crystal, symmetry, theory, result
Th2OsI2, R-3m, HSE06, calculated band gap with SOC 0.00 eV
ScZr5Al2, Pbam, r²SCAN, Vzz at the Sc nucleus 0.42 ×10²¹ V/m²; asymmetry parameter of the electric field gradient at Sc 0.65; absolute value of eQV_zz/h at the scandium nucleus 2.26 MHz; highest Sc NQR frequency 0.463 MHz; Vzz at the Al nucleus 0.10 ×10²¹ V/m²; asymmetry parameter of the electric field gradient at Al 0.99
C8H5MnO3, P2_1/c, r2SCAN+rVV10, minimum H–C interatomic distance 1.08 Å; minimum C–O interatomic distance 1.15 Å; minimum Mn–C interatomic distance 1.76 Å
Sc2SnC, R-3m, r²SCAN, electronic DOS at the Fermi energy 0.37 per eV per atom